Calculated properties

At the r2SCAN level, the (110) surface of HfTiN2 (P4/mmm) shows an electron work function of 2.29 eV.

According to r2SCAN, the (01-12) surface of Nb5Al2C3 (R-3m) has an electron work function of 3.99 eV.

At the r2SCAN level, the (010) face of BaMg₅Sn₂ (Immm) shows an electron work function of 2.95 eV.

According to r2SCAN, the (211) face of face-centered cubic Co has an electron work function of 4.61 eV. Experimentally, Co (fcc, Fm-3m) has a work function of 5 eV.

According to r2SCAN, the (111) surface of La2GeAs (Cmcm) has an electron work function of 3.09 eV.

At the r2SCAN level, the (211) surface of cubic perovskite BaNbO3 (Pm-3m) shows an electron work function of 2.55 eV.

According to r2SCAN, the (102) face of Nb₂Mo (I4/mmm) has an electron work function of 4.17 eV.

According to r2SCAN+rVV10, the (021) face of CaBi₂ (Cmcm) has an electron work function of 4.19 eV.

At the r2SCAN level, the (101) face of L10 CuAu shows an electron work function of 4.97 eV.

According to r2SCAN, the (211) face of YFe₄Si₂ (Pnnm) has an electron work function of 3.98 eV.

According to r2SCAN, the (010) face of Hf₂ZnN (Cmcm) has an electron work function of 4.65 eV.

At the r2SCAN level, the (10-10) face of Hf₂GaC (P6₃/mmc) shows an electron work function of 3.77 eV.